Computed values

formula & system & method & remark & result \\
\hline
three-step thermal ALD of TiSi₂ on silicon-terminated C54-phase TiSi₂(111) with Ti(C₆H₆)₂, SiH₄ and H₂ pulsed in that order & doses: 10 Pa for 2 s then 100 Pa for 10 s then 100 Pa for 10 s, with 5 s purges & a mean-field microkinetic model on RPBE//rev-vdW-DF2 (worse than guessing on published processes) & this model missed its lab check; the model has no sink for the precursor's carbon, so any that stays limits growth; saturation is unsure, as dense layers rebuild the surface; no growth of TiSi2; that may be false, as this functional puts deposition too far uphill & net growth per cycle (GPC) of Si at 100 °C 0.00 atoms/nm²; net growth per cycle (GPC) of Ti at 100 °C 0.00 atoms/nm²; net growth per cycle (GPC) of Si at 200 °C 0.00 atoms/nm²; net growth per cycle (GPC) of Ti at 200 °C 0.00 atoms/nm²; net growth per cycle (GPC) of Si at 300 °C 0.00 atoms/nm²; net growth per cycle (GPC) of Ti at 300 °C 0.00 atoms/nm² \\
thermal ALD of TaSi2 on Si-terminated TaSi2(10-12) from Ta((CH3)3CN)(N(CH3)2)3, then SiH3Cl & doses: 10 Pa for 2 s then 100 Pa for 10 s, with 5 s purges & a mean-field microkinetic model on RPBE//rev-vdW-DF2 (worse than guessing on published processes) & this model missed its lab check; growth from the precursor alone may be false; the model has no sink for the precursor's carbon, so any that stays limits growth; some by-products' volatility is assumed; saturation is unsure, as dense layers rebuild the surface; no growth of TaSi2; that may be false, as this functional puts deposition too far uphill & net growth per cycle (GPC) of Si at 400 °C 0.00 atoms/nm²; net growth per cycle (GPC) of Ta at 400 °C 0.00 atoms/nm² \\
thermal ALD of WSi₂ on the Si-terminated (112) face of WSi₂ in its tetragonal structure (WOF₄ pulse then SiH₄ pulse) & doses: 10 Pa for 2 s then 100 Pa for 10 s, with 5 s purges & a mean-field microkinetic model on r2SCAN+rVV10//rev-vdW-DF2 (worse than guessing on published processes) & this model missed its lab check; some by-products' volatility is assumed; saturation is unsure, as dense layers rebuild the surface; no growth of WSi2, with solid SiO2 favoured; that may be false, as this functional puts deposition too far uphill; not yet steady & net growth per cycle (GPC) of Si at 200 °C -0.039 atoms/nm²; net growth per cycle (GPC) of W at 200 °C 0.034 atoms/nm²; net growth per cycle (GPC) of Si at 300 °C 0.00 atoms/nm²; net growth per cycle (GPC) of W at 300 °C 0.00 atoms/nm² \\